Simulation summary

## LiBaOH [P4/nmm, No. 129]
mBEEF results
calculated band gap: 2.97 eV